First-principles data

Within HSE06, RbBiMo2O8 (P21/c, No. 14) is found to have a calculated E_g of 4.06 eV.